First-principles data

Formula & Symmetry & Method & Cell volume per atom [Å3/atom] \\
\hline
GeSi3O8 & No. 12 & DFT-PBE & 8.5 \\